First-principles data

According to RPBE//rev-vdW-DF2, the elementary step MoO2I2* → MoOI2* + O* on H-covered Mo(110) with 10.7 preadsorbed H atoms per nm² (1.12 nm² cell) (remark: it may split as it lands) has an intrinsic activation energy of the surface step, from the adsorbed reactant of 0.33 eV. According to rev-vdW-DF2, the reaction Ru(C2H5)Cp(CO)2* → Ru(cyclo[CCHCHCHCH])(C2H5)(CO)2* + H* on Ru(10-15) precovered with 4.1 C2H5 per nm² (1.69 nm² cell) (remark: this method missed its lab check on clean surfaces' barriers; the barrier may be far too high, as the path may not begin at the reactant's lowest pose) has an intrinsic activation energy of the surface step, from the adsorbed reactant of 0.65 eV. At the rev-vdW-DF2 level, the reaction C2H2* → 2 CH* on Al/Cu-terminated η2-CuAl(001) (axes b < c < a) (remark: this method missed its lab check) shows an intrinsic activation energy of the surface step, from the adsorbed reactant of 2.09 eV and an E_TS − E(gas-phase reactant) of 0.04 eV. According to optB88-vdW//rev-vdW-DF2, the reaction CuCl* → Cu* + Cl* on Al-terminated θ-CuAl2(001) precovered with 5.5 Cu per nm² (1.46 nm² cell) (remark: the same calculation in rev-vdW-DF2 missed its lab check on clean surfaces' barriers; an adsorbed state may be short-lived; the layer has a lower arrangement that the search missed; the surface itself rearranges; the layer rearranges into a lower form than its reference; a lower path, on which other bonds change too, may exist) has an intrinsic activation energy of the surface step, from the adsorbed reactant of 0.23 eV. At the rev-vdW-DF2 level, the reaction cyclo[C(CHCH2)CH(O)CHCHCH]* → cyclo[C(CHCH)CH(O)CHCHCH]* + H* on Rh(100) (remark: this method missed its lab check) shows an intrinsic activation energy of the surface step, from the adsorbed reactant of 0.50 eV. At the RPBE//rev-vdW-DF2 level, the reaction AlH2I* → AlH2* + I* on Al-terminated Ni2Al3(10-11) shows an intrinsic activation energy of the surface step, from the adsorbed reactant of 0.24 eV and an E_TS − E(gas-phase reactant) of -1.69 eV. According to optB88-vdW//rev-vdW-DF2, Ni(CO)* → Ni* + CO* on the Si-terminated NiSi2(111) surface with 10.4 Si nm⁻² preadsorbed (1.15 nm² cell) (remark: the same calculation in rev-vdW-DF2 missed its lab check on clean surfaces' barriers; the surface itself rearranges) has an intrinsic activation energy of the surface step, from the adsorbed reactant of 1.34 eV and an E_a of the reverse step, with the products adsorbed apart as the reference of 0.05 eV. According to rev-vdW-DF2, the reaction Ti(CH3)2Cp2* → Ti(CH3)Cp2* + CH3* on Si-terminated C54-TiSi2(111) precovered with 17.6 Ti per nm² (1.82 nm² cell) (remark: this method missed its lab check on clean surfaces' barriers; the program warned about an electronic state; it may split as it lands; a lower path, on which other bonds change too, may exist; only an estimate, as no saddle converged) has an intrinsic activation energy of the surface step, from the adsorbed reactant of 0.47 eV. At the RPBE//rev-vdW-DF2 level, SiH2Cl2* → SiH2Cl* + Cl* on Ni/Si-terminated NiSi(111) with 1.3 iPr-amd per nm² (1.54 nm² cell, iPr-amd: N,N'-diisopropylacetamidinate) (remark: the reactant is unbound in this method, so this means little) shows an intrinsic activation energy of the surface step, from the adsorbed reactant of 0.92 eV. At the RPBE//rev-vdW-DF2 level, the decomposition of chemisorbed or physisorbed SiHF to surface-bound SiF and H on Co/Si-terminated CoSi2(110) shows an intrinsic activation energy of the surface step, from the adsorbed reactant of 0.15 eV. According to optB88-vdW//rev-vdW-DF2, the reaction CHCHCHC* → CCHCHC* + H* on Ir(100) (remark: the same calculation in rev-vdW-DF2 missed its lab check) has an intrinsic activation energy of the surface step, from the adsorbed reactant of 0.61 eV. According to optB88-vdW//rev-vdW-DF2, the reaction Hf(NH3)CpCl3* → HfCpCl3* + NH3* on Hf/N-terminated HfN(100) (remark: the same calculation in rev-vdW-DF2 missed its lab check; an adsorbate's ring lies on the surface, and has nearly left its metal; the barrier may be far too high, as the path may not begin at the reactant's lowest pose) has an intrinsic activation energy of the surface step, from the adsorbed reactant of 1.01 eV. At the optB88-vdW//rev-vdW-DF2 level, the reaction Si2Cl6* → 2 SiCl3* on Co/Si-terminated CoSi(100) precovered with 20.5 Co per nm² (1.17 nm² cell) (remark: the same calculation in rev-vdW-DF2 missed its lab check on clean surfaces' barriers; it may split as it lands; the path may rise further; only an estimate, as no saddle converged; further bonds break past the saddle) shows an intrinsic activation energy of the surface step, from the adsorbed reactant of 0.01 eV. According to rev-vdW-DF2, the reaction CH3C* → CH3* + C* on Al-terminated D023-ZrAl3(110) (remark: this method missed its lab check) has an intrinsic activation energy of the surface step, from the adsorbed reactant of 1.36 eV. At the rev-vdW-DF2 level, the surface reaction SiH3Cl(a) → SiH3(a) + Cl(a) on the Si termination of tetragonal WSi2(112) in the presence of 8.0 preadsorbed Cl atoms per nm² (1.24 nm² cell) (remark: this method missed its lab check on clean surfaces' barriers; the surface itself rearranges; the layer has a lower arrangement that the search missed; may include a further rebuilding of the surface) shows an intrinsic activation energy of the surface step, from the adsorbed reactant of 2.08 eV. At the optB88-vdW//rev-vdW-DF2 level, Cl loss from Al(CH3)2Cl* to give Al(CH3)2* and Cl* on the Al-terminated (110) facet of Al3Ti already carrying 8.6 Br adatoms per nm² (1.4 nm² cell) (remark: the same calculation in rev-vdW-DF2 missed its lab check on clean surfaces' barriers; the surface itself rearranges; the layer rearranges into a lower form than its reference; the layer has a lower arrangement that the search missed; counts from the reactant's rearranged layer; the top may be too high, as its layer is in a higher form than the reactant's; may include a further rebuilding of the surface) shows an intrinsic activation energy of the surface step, from the adsorbed reactant of 1.43 eV. According to r2SCAN+rVV10//rev-vdW-DF2, the splitting of SiF3N(CH3)2* into N(CH3)2* and SiF3* on the Mo5Si3(110) surface with silicon as the outermost layer (remark: the same calculation in rev-vdW-DF2 missed its lab check; DFT didn't follow the whole path) has an intrinsic activation energy of the surface step, from the adsorbed reactant of 0.30 eV and an E_TS − E(gas-phase reactant) of -0.21 eV. At the r2SCAN+rVV10//rev-vdW-DF2 level, the reaction Al(CH3CH(CH2)CH3)3* → Al(CH3CH(CH2)CH3)2* + CH3CH(CH2)CH3* on Al-terminated RuAl(100) (remark: the same calculation in rev-vdW-DF2 missed its lab check) shows an intrinsic activation energy of the surface step, from the adsorbed reactant of 1.01 eV. At the optB88-vdW//rev-vdW-DF2 level, the reaction SiH3CH3* → CH3* + SiH3* on Ru/Si-terminated CsCl-type RuSi(110) precovered with 6.2 CO per nm² (0.97 nm² cell) (remark: the same calculation in rev-vdW-DF2 missed its lab check on clean surfaces' barriers; it may split as it lands; the surface itself rearranges) shows an intrinsic activation energy of the surface step, from the adsorbed reactant of 1.52 eV. At the r2SCAN+rVV10//rev-vdW-DF2 level, the reaction (Cp)* → cyclo[CCHCHCHCH]* + H* on Sc/Si-terminated ScSi(010) (axes c < a < b) (remark: the same calculation in rev-vdW-DF2 missed its lab check) shows an intrinsic activation energy of the surface step, from the adsorbed reactant of 1.66 eV. According to r2SCAN+rVV10//rev-vdW-DF2, the step SiF3CH3* → CH3* + SiF3* on the tetragonal polymorph of MoSi2, (110) facet, Mo/Si-terminated (remark: the same calculation in rev-vdW-DF2 missed its lab check; DFT didn't follow the whole path) has an intrinsic activation energy of the surface step, from the adsorbed reactant of 0.91 eV and an E_TS − E(gas-phase reactant) of 0.40 eV. At the RPBE//rev-vdW-DF2 level, the reaction HF* → F* + H* on Si-terminated IrSi(011) (axes b < a < c) precovered with 10.2 F per nm² (1.57 nm² cell) (remark: the surface itself rearranges; the layer rearranges into a lower form than its reference; an adsorbed state may be short-lived; the layer has a lower arrangement that the search missed; counts from the reactant's rearranged layer; the search may have missed a lower arrangement of the layer; may include a further rebuilding of the surface) shows an intrinsic activation energy of the surface step, from the adsorbed reactant of 0.97 eV. According to r2SCAN+rVV10//rev-vdW-DF2, the reaction Hf(N(CH3)2)(Cp)* → Hf(N(CH3)2)* + (Cp)* on Si-terminated HfSi(210) (axes b < c < a) (remark: the same calculation in rev-vdW-DF2 missed its lab check; the saddle has no imaginary mode on a rigid slab; a much lower path may exist) has an intrinsic activation energy of the surface step, from the adsorbed reactant of 2.43 eV. At the rev-vdW-DF2 level, the decomposition of adsorbed Ni(CH3CH(CH3)NC(CH3)NC(CH3)CH3) to an adsorbed Ni atom and adsorbed CH3CH(CH3)NC(CH3)NC(CH3)CH3 on the Al-terminated (100) surface of NiAl (remark: this method missed its lab check; an earlier saddle may be higher) shows an intrinsic activation energy of the surface step, from the adsorbed reactant of 1.05 eV.